Relaxed structures from a DFT study of these cases:
- an O vacancy with added Cl near the interface of amorphous La2O3 on amorphous SiO2
- an O vacancy near the interface of amorphous La2O3 on amorphous SiO2

They can include metastable forms and reference structures, such as a clean host or a free molecule. Learned potentials proposed many of the starting structures, and made any amorphous part.

A periodic cell (ClLa36O123Si35, charge -1), relaxed in r2SCAN:
195
Lattice="11 0 0 0 11 0 0 0 26.0342" pbc="T T T"
La 4.86 10.453 0.096
Si 1.22 3.931 0.16
O 5.624 8.09 0.219
O 0.844 8.238 0.329
La 1.279 0.876 0.457
O 7.337 10.877 0.552
O 9.905 0.465 0.789
La 8.565 2.995 0.771
O 2.619 3.443 0.89
La 10.182 6.526 0.905
O 10.987 3.316 1.016
O 2.955 10.429 1.061
La 2.703 6.991 1.351
O 5.885 3.264 1.635
O 8.664 5.013 2.066
La 7.225 9.04 2.46
O 5.335 10.544 2.452
O 9.528 8.414 2.648
O 0.635 6.007 2.652
O 1.228 0.955 2.811
O 8.561 2.06 2.843
O 4.153 5.859 2.768
La 6.477 5.32 2.967
La 10.066 0.072 3.261
O 2.541 8.227 3.315
La 3.015 3.854 3.367
La 3.028 10.54 3.459
La 6.321 1.53 3.596
La 10.079 3.946 3.82
O 6.452 7.547 3.997
O 3.793 1.948 4.325
La 0.191 7.586 4.295
O 7.938 10.358 4.341
O 6.667 3.826 4.544
O 1.252 3.731 4.871
La 4.071 7.394 4.943
O 0.618 10.037 4.877
O 10.257 1.756 4.971
O 9.704 5.753 5.196
O 3.85 5.024 5.369
La 1.401 1.517 5.64
O 3.459 9.927 5.797
O 6.295 1.333 5.92
La 7.723 8.461 5.991
O 1.885 7.278 6.106
La 8.572 1.003 6.42
La 5.344 3.515 6.424
La 1.947 5.029 6.845
O 5.537 8.012 6.853
La 1.372 9.409 7.024
O 9.791 8.182 7.087
La 9.049 5.557 7.416
O 7.585 10.173 7.538
La 5.052 10.487 7.526
O 1.828 2.66 7.611
O 8.951 3.038 7.607
O 10.694 0.299 7.702
O 6.753 4.925 7.89
O 3.851 4.794 8.256
O 0.073 5.046 8.335
O 5.312 1.968 8.499
O 2.828 10.507 8.543
La 5.355 6.658 8.796
La 10.798 2.435 8.967
La 9.387 9.571 9.103
La 7.306 3.034 9.32
La 3.375 2.772 9.423
O 5.095 9.116 9.736
O 8.938 1.397 10.044
O 8.95 4.572 10.372
Cl 2.781 7.005 10.424
La 0.117 5.767 10.492
O 10.88 8.339 10.486
O 1.127 3.581 10.671
La 3.039 10.027 10.723
O 2.711 1.214 11.103
O 5.892 6.448 11.235
O 8.531 9.905 11.417
La 6.475 8.774 11.533
O 6.585 2.664 11.629
O 4.096 3.818 11.658
La 8.525 1.157 12.219
La 7.93 5.365 12.226
O 5.062 10.609 12.299
Si 5.358 3.225 12.508
La 1.917 2.665 12.599
La 10.197 8.734 12.635
La 4.207 6.054 12.82
O 10.429 6.18 12.87
O 1.619 9.574 12.941
O 10.958 1.435 12.994
O 8.826 3.381 13.344
O 1.823 5.088 13.263
O 4.671 2.057 13.434
O 5.858 4.491 13.39
O 8.074 7.68 13.384
Si 4.824 0.442 13.637
O 5.571 7.711 13.908
Si 0.468 5.598 13.973
O 9.482 10.652 14.057
O 3.414 0.068 14.343
Si 10.598 0.741 14.427
Si 2.092 10.118 14.369
O 6.138 0.281 14.615
Si 7.018 7.745 14.615
Si 9.441 3.439 14.816
O 10.749 4.431 14.858
O 0.867 6.825 15.011
O 0.94 0.053 15.085
O 9.968 1.977 15.337
O 2.513 8.848 15.314
O 3.472 6.309 15.454
O 7.353 6.492 15.618
O 7.236 9.064 15.554
O 8.254 4.012 15.798
Si 2.191 7.348 15.764
Si 6.658 10.507 15.942
O 5.593 4.703 16.265
Si 7.195 5.091 16.382
Si 4.189 5.388 16.641
O 7.775 0.377 16.741
O 5.376 10.353 16.931
O 3.056 4.288 17.011
O 2.051 7.355 17.38
O 0.895 2.892 17.782
O 4.434 6.408 17.881
O 7.553 5.195 17.98
Si 8.215 1.169 18.07
O 9.823 1.345 18.181
O 7.497 2.614 18.196
Si 2.302 3.542 18.229
Si 3.297 7.443 18.422
O 3.871 8.927 18.531
Si 5.12 9.929 18.459
O 3.316 2.387 18.718
Si 10.679 2.567 18.809
Si 8.063 3.966 18.904
O 9.685 3.844 18.968
O 6.469 9.205 19.044
O 4.745 0.24 19.337
O 7.766 0.406 19.416
O 1.871 4.574 19.412
Si 3.677 1.315 19.869
O 2.817 6.966 19.862
Si 7.529 9.948 20.026
O 8.98 9.25 20.237
O 0.299 2.202 20.27
O 2.341 0.542 20.356
O 7.5 4.091 20.414
Si 2.443 5.562 20.553
O 4.31 2.174 21.093
O 3.783 4.837 21.084
Si 1.013 1.039 21.157
O 0.247 8.236 21.208
O 10.947 10.838 21.242
Si 10.171 9.433 21.347
O 6.745 10.111 21.419
O 1.421 5.965 21.752
Si 4.3 3.565 21.917
Si 7.353 3.859 22
O 2.769 8.151 22.234
Si 1.257 7.518 22.259
O 5.784 3.889 22.42
O 7.936 2.415 22.484
O 1.526 1.608 22.582
O 8.055 5.06 22.797
O 9.435 9.39 22.771
Si 6.205 10.132 22.907
O 4.644 9.758 23.093
O 3.36 3.424 23.228
Si 3.791 8.413 23.442
O 6.287 0.608 23.55
O 4.874 7.259 23.738
Si 2.345 2.266 23.826
O 0.733 7.78 23.759
O 7.065 9.097 23.799
Si 7.474 1.688 23.873
Si 8.639 8.726 23.982
O 8.85 7.15 24.086
Si 8.199 5.669 24.292
O 8.722 0.872 24.532
O 0.902 10.358 24.7
O 3.289 1.41 24.818
O 1.234 3.015 24.766
O 2.962 8.657 24.824
O 6.894 2.727 24.931
Si 1.258 8.845 24.944
O 6.734 5.902 24.995
Si 5.41 6.837 25.246
O 9.131 4.876 25.285
O 9.11 9.336 25.399
La 4.769 3.54 25.763
O 4.331 5.812 25.848
Si 8.772 10.876 25.864
O 1.186 5.501 25.965

A periodic cell (ClLa36O123Si35, charge -1, net moment 2 μB), relaxed in r2SCAN:
195
Lattice="11 0 0 0 11 0 0 0 26.0342" pbc="T T T"
Si 1.248 3.911 0.09
La 4.806 10.46 0.073
O 5.55 8.094 0.211
O 0.798 8.226 0.289
La 1.226 0.863 0.449
O 7.283 10.857 0.534
O 9.843 0.462 0.823
La 8.596 3.001 0.86
O 10.992 3.262 0.877
O 2.616 3.388 0.864
La 10.221 6.471 0.994
O 2.902 10.374 1.063
La 2.72 7.125 1.314
O 5.929 3.33 1.619
O 8.688 4.955 2.244
O 5.285 10.609 2.448
La 7.2 9.094 2.506
O 0.804 6.118 2.645
O 9.495 8.355 2.645
O 4.066 5.864 2.749
O 1.138 0.9 2.806
O 8.409 1.994 2.922
La 6.379 5.392 2.901
La 10.008 0.052 3.283
La 2.678 4.053 3.335
O 2.554 8.289 3.326
La 6.133 1.641 3.497
La 2.983 10.56 3.454
O 6.367 7.573 3.97
O 3.583 2.105 4.218
La 9.476 3.955 4.33
La 0.173 7.575 4.324
O 7.938 10.235 4.441
O 6.838 3.981 4.553
O 0.55 9.974 4.892
O 10.151 1.702 4.99
O 0.97 3.868 4.952
La 4.01 7.437 4.965
O 3.782 5.051 5.368
O 9.429 6.023 5.441
La 1.35 1.612 5.516
O 6.182 1.428 5.778
O 3.414 9.932 5.807
La 7.7 8.343 6.015
O 1.824 7.316 6.153
La 8.38 0.961 6.356
La 5.356 3.629 6.4
O 5.476 7.99 6.843
La 1.923 5.047 6.913
La 1.318 9.493 7.052
O 9.763 8.211 7.355
O 1.816 2.648 7.526
O 8.886 3.084 7.484
O 7.495 10.169 7.505
O 10.641 0.305 7.632
La 4.988 10.436 7.554
La 9.085 5.811 7.781
O 6.747 5.004 7.949
O 3.838 4.698 8.264
O 5.388 1.979 8.422
O 0.127 4.994 8.474
O 2.822 10.775 8.536
La 10.762 2.384 8.771
La 5.251 6.647 8.793
La 9.373 9.769 9.098
La 3.358 2.527 9.34
La 7.294 3.069 9.284
O 4.952 9.031 9.699
O 8.942 1.39 9.951
O 8.947 4.632 10.366
Cl 2.667 6.931 10.469
O 0.315 9.399 10.472
O 1.134 3.257 10.664
La 0.277 5.315 10.726
La 2.715 9.961 10.698
O 2.876 1.136 11.196
O 5.933 6.459 11.208
O 8.452 9.944 11.382
La 6.408 8.83 11.492
O 6.64 2.563 11.602
O 4.153 3.762 11.599
La 8.642 1.191 12.159
La 7.978 5.442 12.255
O 4.967 10.463 12.388
Si 5.413 3.165 12.45
La 10.29 8.815 12.491
La 2.084 2.513 12.68
La 4.271 6.004 12.792
O 10.47 6.211 12.917
O 0.067 1.407 13.04
O 1.651 9.522 13.062
O 1.789 5.005 13.178
O 8.946 3.427 13.291
O 5.919 4.439 13.326
O 8.109 7.73 13.325
O 4.716 2.014 13.399
Si 4.808 0.396 13.66
O 5.617 7.645 13.886
Si 0.51 5.584 13.993
O 9.53 10.629 13.997
O 3.378 0.142 14.407
Si 10.632 0.707 14.445
Si 2.114 10.106 14.472
O 6.13 0.261 14.628
Si 7.076 7.743 14.571
Si 9.495 3.437 14.793
O 10.795 4.435 14.907
O 0.985 6.795 15.004
O 0.927 0.006 15.178
O 9.967 1.955 15.313
O 3.552 6.294 15.449
O 2.597 8.855 15.413
O 7.267 9.049 15.532
O 7.442 6.471 15.551
O 8.282 3.983 15.753
Si 2.278 7.331 15.788
Si 6.677 10.483 15.936
O 5.662 4.701 16.241
Si 7.263 5.088 16.349
Si 4.258 5.369 16.639
O 7.785 0.367 16.734
O 5.399 10.293 16.921
O 3.122 4.265 16.994
O 2.114 7.284 17.401
O 0.96 2.845 17.752
O 7.633 5.195 17.947
O 4.505 6.375 17.889
Si 8.245 1.163 18.055
O 9.857 1.323 18.155
O 7.548 2.621 18.188
Si 2.35 3.527 18.21
Si 3.359 7.396 18.442
O 3.908 8.889 18.548
Si 5.151 9.894 18.454
O 3.372 2.393 18.727
Si 10.733 2.537 18.774
O 9.76 3.832 18.916
Si 8.139 3.97 18.882
O 6.501 9.189 19.053
O 4.781 0.221 19.303
O 7.788 0.409 19.402
O 1.885 4.571 19.371
Si 3.721 1.29 19.852
O 2.893 6.92 19.884
Si 7.544 9.961 20.031
O 0.34 2.172 20.241
O 8.988 9.258 20.242
O 2.379 0.514 20.314
O 7.621 4.106 20.409
Si 2.456 5.521 20.547
Si 1.056 1.009 21.127
O 4.373 2.114 21.088
O 3.76 4.753 21.087
O 0.237 8.212 21.18
O 10.987 10.816 21.235
Si 10.182 9.426 21.346
O 6.75 10.151 21.415
O 1.43 5.95 21.732
Si 4.358 3.51 21.904
Si 7.42 3.857 21.991
Si 1.254 7.506 22.23
O 2.753 8.171 22.203
O 5.839 3.905 22.35
O 1.599 1.574 22.542
O 7.96 2.403 22.491
O 8.108 5.031 22.838
O 9.447 9.392 22.771
Si 6.204 10.154 22.903
O 4.641 9.772 23.076
O 3.479 3.333 23.25
Si 3.768 8.436 23.417
O 6.283 0.626 23.561
O 4.833 7.269 23.721
O 0.721 7.771 23.724
Si 2.402 2.208 23.808
O 7.061 9.103 23.779
Si 7.479 1.702 23.89
Si 8.635 8.732 23.977
O 8.842 7.157 24.073
Si 8.191 5.685 24.321
O 8.716 0.869 24.544
O 1.298 3.019 24.688
O 0.849 10.36 24.681
O 3.288 1.328 24.831
O 2.926 8.686 24.791
O 6.913 2.748 24.948
Si 1.214 8.845 24.91
O 6.704 5.929 24.968
Si 5.373 6.845 25.225
O 9.075 4.927 25.386
O 9.089 9.342 25.398
La 4.765 3.548 25.763
O 4.312 5.806 25.839
Si 8.73 10.871 25.87
O 1.221 5.489 25.963

A periodic cell (ClLa36O123Si35, charge +1), relaxed in r2SCAN:
195
Lattice="11 0 0 0 11 0 0 0 26.0342" pbc="T T T"
O 4.547 5.79 0.007
La 4.913 10.472 0.009
Si 1.34 3.905 0.063
O 5.736 8.111 0.259
O 0.928 8.221 0.341
La 1.34 0.871 0.451
O 7.418 10.847 0.56
La 8.706 2.986 0.741
O 9.977 0.456 0.801
O 2.726 3.374 0.803
O 0.109 3.315 0.941
La 10.309 6.463 0.855
O 3.03 10.449 1.049
La 2.79 7.043 1.348
O 6.038 3.269 1.557
O 8.75 5.005 2.128
La 7.247 8.996 2.409
O 5.395 10.585 2.403
O 0.864 6.105 2.56
O 9.522 8.375 2.581
O 8.594 2.047 2.84
La 6.465 5.311 2.805
O 1.306 0.908 2.924
O 4.108 5.774 2.915
La 2.783 3.858 3.246
La 10.051 0.044 3.265
La 6.35 1.539 3.421
O 2.657 8.298 3.363
La 3.174 10.589 3.414
O 6.384 7.507 3.998
O 4.002 2.195 4.141
La 9.746 3.919 4.079
La 0.209 7.614 4.188
O 7.894 10.33 4.31
O 6.942 4.003 4.572
O 1.059 3.693 4.769
La 3.995 7.179 4.941
O 10.178 1.7 5.031
O 0.282 9.886 4.976
O 10.025 5.765 5.541
La 1.363 1.534 5.614
O 3.607 4.965 5.608
O 6.209 1.316 5.803
O 3.064 10.628 5.891
La 7.388 8.519 6.009
O 1.788 7.396 6.098
La 5.301 3.45 6.186
La 8.453 0.964 6.372
La 1.433 5.128 6.683
O 5.248 8.149 6.85
La 1.338 9.497 7.071
La 4.891 10.688 7.521
O 1.628 2.751 7.612
O 8.654 2.986 7.596
La 8.721 5.492 7.624
O 7.369 10.286 7.582
O 8.725 7.806 7.748
O 10.532 0.167 7.841
O 6.193 4.955 8.049
O 5.007 2.057 8.334
O 10.812 4.986 8.412
O 2.825 10.221 8.634
O 2.804 5.521 8.879
La 4.885 6.802 8.941
La 10.612 2.513 8.998
La 9.161 9.705 9.148
La 7.027 2.949 9.312
La 3.185 3.152 9.364
O 5.17 9.109 9.84
O 8.838 1.37 10.075
O 8.528 4.68 10.11
La 0.677 5.917 10.288
O 10.723 8.239 10.408
O 1.016 3.627 10.683
La 3.109 10.263 10.829
O 2.723 1.452 10.914
O 5.988 6.534 11.219
Cl 2.857 7.473 11.34
O 8.462 9.804 11.433
O 6.505 2.383 11.591
O 4.184 3.857 11.618
La 6.368 8.795 11.741
La 8.062 5.344 12.145
La 8.495 1.105 12.262
O 5.004 10.652 12.426
Si 5.392 3.147 12.456
La 1.907 2.68 12.605
La 10.299 8.71 12.61
O 10.659 6.171 12.678
O 1.592 9.848 12.934
O 10.974 1.461 12.987
La 4.387 5.934 13.061
O 8.829 3.362 13.252
O 6.069 4.368 13.28
O 1.974 5.011 13.335
O 8.212 7.61 13.377
O 4.612 2.107 13.467
Si 4.815 0.51 13.763
Si 0.568 5.582 13.895
O 5.724 7.663 13.982
O 9.55 10.623 14.006
Si 10.609 0.758 14.419
Si 2.077 10.219 14.416
O 3.42 0.141 14.486
Si 7.197 7.738 14.647
O 6.172 0.358 14.667
Si 9.435 3.451 14.737
O 10.748 4.433 14.718
O 0.902 6.806 14.963
O 0.931 0.132 15.158
O 2.465 8.87 15.246
O 9.914 1.987 15.282
O 7.391 9.138 15.446
O 3.504 6.371 15.473
O 8.265 4.045 15.718
O 7.526 6.563 15.717
Si 2.191 7.379 15.753
Si 6.738 10.515 15.946
O 5.646 4.834 16.183
Si 7.267 5.127 16.388
Si 4.235 5.451 16.661
O 7.841 0.37 16.756
O 5.459 10.243 16.902
O 3.131 4.322 17.004
O 2.078 7.412 17.368
O 0.964 2.922 17.749
O 4.467 6.456 17.901
O 7.599 5.156 17.983
Si 8.305 1.151 18.084
O 9.911 1.345 18.149
O 7.57 2.588 18.205
Si 2.378 3.546 18.211
Si 3.313 7.481 18.435
Si 5.197 9.907 18.456
O 3.91 8.954 18.569
O 3.396 2.379 18.653
Si 10.762 2.567 18.786
Si 8.132 3.94 18.912
O 9.754 3.832 18.967
O 6.542 9.185 19.049
O 4.865 0.264 19.276
O 7.885 0.371 19.426
O 1.965 4.548 19.423
Si 3.774 1.319 19.81
O 2.821 6.971 19.859
Si 7.612 9.917 20.03
O 0.401 2.181 20.233
O 2.451 0.524 20.296
O 9.05 9.197 20.255
O 7.569 4.072 20.421
Si 2.513 5.553 20.56
O 4.396 2.193 21.03
Si 1.115 1.002 21.096
O 3.874 4.864 21.094
O 0.338 8.206 21.219
O 0.048 10.803 21.178
Si 10.264 9.407 21.332
O 6.813 10.098 21.417
O 1.5 5.932 21.776
Si 4.386 3.563 21.885
Si 7.431 3.83 22.003
Si 1.341 7.488 22.271
O 2.867 8.1 22.265
O 5.862 3.866 22.436
O 1.634 1.539 22.534
O 8.009 2.378 22.475
O 8.141 5.024 22.808
O 9.554 9.401 22.776
Si 6.308 10.079 22.913
O 3.455 3.378 23.203
O 4.755 9.692 23.15
Si 3.876 8.358 23.48
O 6.389 0.548 23.587
Si 2.44 2.205 23.773
O 4.921 7.184 23.828
O 0.818 7.777 23.772
O 7.177 9.025 23.776
Si 7.571 1.651 23.867
Si 8.762 8.701 23.967
O 8.999 7.125 24.072
Si 8.315 5.66 24.28
O 8.822 0.855 24.544
O 1.322 2.965 24.698
O 0.981 10.355 24.734
O 3.379 1.355 24.783
O 7.003 2.701 24.926
O 3.042 8.648 24.856
O 6.874 5.925 25.023
Si 1.336 8.837 24.952
O 9.237 4.859 25.285
Si 5.542 6.83 25.315
O 9.201 9.315 25.396
La 4.876 3.517 25.669
O 1.35 5.48 25.899
Si 8.854 10.848 25.865

A periodic cell (ClLa36O123Si35, charge +2, net moment 1 μB), relaxed in r2SCAN:
195
Lattice="11 0 0 0 11 0 0 0 26.0342" pbc="T T T"
Si 1.17 3.964 0.082
O 5.735 8.086 0.193
La 1.227 0.872 0.368
O 0.887 8.223 0.355
O 7.295 10.958 0.639
O 9.861 0.497 0.833
La 8.61 3.014 0.796
O 2.619 3.606 0.788
La 10.113 6.576 0.808
O 0.003 3.319 1.019
O 2.955 10.502 0.978
La 2.603 6.842 1.31
O 5.607 3.239 1.845
O 8.672 5.066 2.118
La 7.213 8.908 2.276
O 5.297 10.322 2.404
O 0.626 6.001 2.518
O 9.523 8.425 2.667
O 1.206 0.925 2.76
O 8.511 2.165 2.919
O 4.214 5.841 2.873
La 3.25 3.576 3.122
La 10.048 0.075 3.268
La 6.625 5.229 3.283
O 2.522 8.138 3.277
La 3.002 10.463 3.314
La 6.286 1.271 3.397
La 10.31 3.955 3.711
O 6.454 7.535 3.959
O 3.843 1.649 4.11
La 0.304 7.593 4.165
O 7.853 10.414 4.217
O 1.548 3.614 4.684
O 4.433 4.968 4.861
La 4.102 7.476 4.942
O 0.578 9.992 4.898
O 10.381 1.804 4.996
O 7.509 4.646 5.263
O 10.524 5.606 5.321
La 1.568 1.46 5.513
O 6.427 1.707 5.648
O 3.463 9.94 5.796
La 7.589 8.575 5.878
O 2.002 7.282 6.1
La 8.534 1.148 6.296
La 5.611 3.728 6.494
La 1.705 4.999 6.651
O 5.521 8.069 6.881
La 1.499 9.411 7.01
La 8.964 5.398 7.112
O 9.109 7.83 7.402
O 1.826 2.62 7.511
O 7.517 10.32 7.456
La 5.039 10.504 7.615
O 8.849 2.974 7.702
O 10.655 0.078 7.853
O 3.807 4.931 7.973
O 0.009 4.918 8.239
O 6.731 5.063 8.155
O 5.357 2.119 8.43
O 2.869 10.455 8.544
La 5.212 6.693 8.842
La 10.839 2.341 8.908
La 9.25 9.651 9.059
La 3.365 2.917 9.317
La 7.335 3.121 9.481
O 5.184 9.178 9.743
O 9.009 1.479 10.154
La 0.011 5.734 10.405
O 8.818 4.863 10.5
Cl 2.703 7.084 10.452
O 10.557 8.152 10.477
O 1.09 3.572 10.583
La 3.05 10.12 10.778
O 2.706 1.293 10.941
O 5.945 6.568 11.227
O 8.433 9.863 11.377
O 4.125 3.859 11.567
O 6.567 2.597 11.714
La 6.387 8.857 11.714
La 8.527 1.148 12.295
O 4.932 10.628 12.367
La 1.885 2.686 12.534
Si 5.311 3.224 12.499
La 7.915 5.372 12.477
La 10.191 8.722 12.658
La 4.176 6.07 12.848
O 10.421 6.177 12.864
O 1.592 9.618 12.89
O 0.015 1.395 13.047
O 1.833 5.09 13.2
O 4.549 2.094 13.415
O 8.845 3.348 13.364
O 5.796 4.491 13.39
O 8.067 7.728 13.409
Si 4.726 0.492 13.703
Si 0.484 5.586 13.946
O 5.579 7.701 13.924
O 9.449 10.647 14.023
O 3.299 0.137 14.373
Si 2.051 10.09 14.363
Si 10.592 0.697 14.464
O 6.048 0.314 14.647
Si 7.017 7.771 14.666
Si 9.475 3.415 14.841
O 10.799 4.383 14.811
O 0.886 6.803 14.983
O 0.853 10.898 15.138
O 2.574 8.783 15.188
O 9.965 1.943 15.354
O 3.485 6.261 15.437
O 7.384 6.498 15.614
O 7.198 9.111 15.557
Si 2.217 7.32 15.738
O 8.292 4.05 15.784
Si 6.613 10.55 15.978
O 5.629 4.716 16.277
Si 7.225 5.103 16.416
O 7.757 0.431 16.707
Si 4.208 5.372 16.66
O 3.087 4.268 17.032
O 5.367 10.371 16.99
O 2.067 7.386 17.341
O 0.902 2.89 17.78
O 4.434 6.424 17.872
O 7.591 5.211 18.001
Si 8.219 1.188 18.057
O 9.826 1.356 18.154
O 7.504 2.635 18.198
Si 2.317 3.514 18.241
Si 3.29 7.452 18.418
Si 5.116 9.929 18.52
O 3.864 8.932 18.56
O 3.318 2.348 18.723
Si 10.688 2.56 18.811
Si 8.082 3.97 18.927
O 9.698 3.839 18.997
O 6.459 9.196 19.106
O 4.761 0.234 19.409
O 7.778 0.395 19.382
O 1.893 4.532 19.436
O 2.773 6.958 19.839
Si 3.672 1.306 19.903
Si 7.535 9.967 20.049
O 0.297 2.167 20.266
O 8.967 9.257 20.312
O 2.345 0.517 20.387
O 7.495 4.081 20.433
Si 2.444 5.555 20.551
O 4.278 2.197 21.125
O 3.808 4.879 21.098
Si 1.011 1.021 21.166
O 0.235 8.222 21.248
O 10.945 10.828 21.317
Si 10.168 9.423 21.406
O 6.766 10.217 21.445
O 1.424 5.941 21.76
Si 4.297 3.598 21.926
Si 7.346 3.865 22.014
O 2.769 8.127 22.24
Si 1.256 7.487 22.267
O 7.917 2.429 22.543
O 5.781 3.891 22.466
O 1.536 1.618 22.583
O 8.062 5.073 22.804
O 9.461 9.346 22.855
Si 6.197 10.165 22.911
O 4.645 9.75 23.106
O 3.356 3.479 23.254
Si 3.799 8.392 23.43
O 6.248 0.62 23.627
Si 2.343 2.3 23.805
O 4.876 7.239 23.758
O 0.755 7.735 23.787
O 7.049 9.122 23.808
Si 7.452 1.695 23.916
Si 8.606 8.731 24.04
O 8.785 7.151 24.235
Si 8.164 5.641 24.309
O 8.697 0.865 24.569
O 1.188 3.004 24.742
O 0.871 10.315 24.714
O 3.281 1.459 24.824
O 2.984 8.656 24.829
Si 1.279 8.812 24.944
O 6.904 2.715 25.023
O 6.677 5.795 24.996
O 9.1 4.849 25.31
Si 5.426 6.828 25.257
O 9.022 9.343 25.491
La 4.799 3.58 25.707
O 1.063 5.525 25.854
O 4.332 5.848 25.924
Si 8.719 10.904 25.913
La 4.828 10.424 26.009

A periodic cell (ClLa36O123Si35, charge +1), relaxed in r2SCAN:
195
Lattice="11 0 0 0 11 0 0 0 26.0342" pbc="T T T"
Si 1.287 3.91 0.143
O 5.698 8.088 0.224
O 0.903 8.233 0.309
La 1.34 0.836 0.449
O 7.408 10.858 0.526
La 8.655 2.968 0.737
O 9.961 0.473 0.789
La 10.254 6.505 0.794
O 2.699 3.439 0.857
O 3.051 10.411 1.017
O 0.072 3.322 1.056
La 2.755 7.009 1.3
O 5.891 3.304 1.659
O 8.76 5.03 2.041
La 7.266 9.049 2.389
O 5.421 10.592 2.408
O 0.754 6.036 2.546
O 9.551 8.479 2.637
O 8.628 2.091 2.847
O 4.229 5.924 2.797
O 1.302 0.846 2.862
La 6.575 5.332 2.903
La 10.085 0.049 3.276
La 3.153 3.876 3.269
O 2.591 8.259 3.323
La 3.21 10.55 3.372
La 6.378 1.571 3.556
La 10.231 3.929 3.717
O 6.47 7.559 3.993
O 3.909 1.967 4.221
La 0.287 7.611 4.18
O 7.913 10.418 4.314
O 6.736 3.928 4.591
O 1.375 3.699 4.736
La 4.086 7.293 4.879
O 10.337 1.775 5.017
O 0.397 9.934 5.028
O 10.052 5.707 5.227
O 3.832 5.028 5.381
La 1.558 1.513 5.496
O 3.311 10.312 5.849
O 6.29 1.376 5.931
La 7.534 8.528 5.957
O 1.895 7.34 6.135
La 8.563 1.014 6.364
La 5.355 3.554 6.411
La 1.819 5.033 6.747
O 5.429 8.098 6.839
La 1.51 9.493 7.045
La 9 5.418 7.282
O 1.808 2.629 7.539
O 8.932 7.747 7.627
O 7.52 10.257 7.556
La 5.055 10.677 7.555
O 8.848 2.958 7.675
O 10.59 0.078 7.928
O 6.66 5.008 7.925
O -0.001 4.943 8.317
O 3.703 4.914 8.285
O 5.284 2.058 8.522
O 2.893 10.588 8.631
La 5.19 6.677 8.795
La 10.79 2.34 8.927
La 9.223 9.596 9.131
La 3.295 2.846 9.409
La 7.259 3.115 9.405
O 5.184 9.137 9.784
O 8.918 1.522 10.17
O 8.776 4.888 10.405
Cl 2.672 7.147 10.449
La 0.034 5.712 10.479
O 10.521 8.098 10.56
O 1.033 3.509 10.652
La 3.112 10.124 10.792
O 2.732 1.285 11.123
O 5.929 6.516 11.198
O 8.434 9.87 11.426
O 4.059 3.867 11.648
O 6.553 2.705 11.702
La 6.386 8.828 11.689
La 8.462 1.151 12.299
La 7.875 5.344 12.408
O 5.039 10.673 12.362
Si 5.29 3.26 12.534
La 1.848 2.674 12.62
La 10.171 8.71 12.71
La 4.139 6.084 12.81
O 10.365 6.16 12.91
O 1.591 9.588 12.907
O 10.944 1.379 13.027
O 1.792 5.122 13.186
O 8.84 3.356 13.36
O 5.771 4.534 13.419
O 8.037 7.686 13.404
O 4.593 2.108 13.47
Si 4.773 0.502 13.706
O 5.544 7.71 13.912
Si 0.456 5.587 13.967
O 9.425 10.63 14.073
O 3.345 0.096 14.351
Si 2.062 10.09 14.36
Si 10.566 0.693 14.46
O 6.092 0.338 14.664
Si 6.983 7.754 14.652
Si 9.465 3.414 14.837
O 10.808 4.359 14.828
O 0.865 6.799 15.01
O 0.878 10.949 15.111
O 2.545 8.792 15.228
O 9.949 1.942 15.358
O 3.47 6.257 15.43
O 7.191 9.094 15.542
O 7.331 6.497 15.63
O 8.285 4.051 15.78
Si 2.206 7.316 15.751
Si 6.63 10.537 15.978
O 5.615 4.677 16.275
Si 7.205 5.091 16.408
Si 4.201 5.356 16.64
O 7.773 0.38 16.757
O 3.073 4.259 17.016
O 5.354 10.366 16.958
O 2.075 7.365 17.358
O 0.911 2.875 17.79
O 4.448 6.403 17.852
O 7.582 5.194 17.993
Si 8.229 1.165 18.091
O 9.837 1.337 18.187
O 7.515 2.615 18.201
Si 2.329 3.501 18.237
Si 3.315 7.431 18.415
Si 5.138 9.915 18.489
O 3.894 8.909 18.554
O 3.344 2.337 18.702
Si 10.698 2.554 18.825
Si 8.084 3.96 18.92
O 9.703 3.833 18.989
O 6.507 9.191 19.022
O 4.782 0.213 19.389
O 7.785 0.397 19.433
O 1.921 4.519 19.437
O 2.825 6.933 19.843
Si 3.699 1.293 19.881
Si 7.574 9.919 20.01
O 9.032 9.232 20.205
O 0.32 2.183 20.28
O 2.364 0.519 20.363
O 7.5 4.087 20.422
Si 2.479 5.535 20.557
O 4.316 2.174 21.099
O 3.832 4.847 21.107
Si 1.036 1.018 21.16
O 0.314 8.227 21.182
Si 10.216 9.404 21.322
O 10.969 10.823 21.26
O 6.8 10.038 21.415
O 1.459 5.943 21.756
Si 4.324 3.559 21.928
Si 7.372 3.853 22.005
Si 1.312 7.502 22.238
O 2.836 8.114 22.228
O 7.984 2.422 22.493
O 5.809 3.853 22.462
O 1.561 1.583 22.585
O 9.476 9.316 22.745
O 8.066 5.071 22.793
Si 6.274 10.089 22.901
O 4.712 9.727 23.122
O 3.382 3.418 23.245
Si 3.855 8.373 23.435
O 6.362 0.572 23.539
O 0.781 7.783 23.738
Si 2.383 2.236 23.821
O 4.941 7.225 23.752
O 7.127 9.068 23.821
Si 7.538 1.664 23.863
Si 8.702 8.695 23.985
O 8.906 7.12 24.164
Si 8.239 5.636 24.294
O 8.801 0.866 24.519
O 0.974 10.357 24.701
O 3.347 1.387 24.809
O 1.264 2.951 24.786
O 3.018 8.625 24.816
Si 1.319 8.836 24.917
O 6.949 2.672 24.955
O 6.787 5.857 25.035
O 9.187 4.815 25.256
Si 5.477 6.826 25.262
O 9.202 9.33 25.385
La 4.838 3.544 25.698
Si 8.849 10.865 25.843
O 1.248 5.475 25.904
O 4.394 5.811 25.884
La 4.932 10.468 26.024
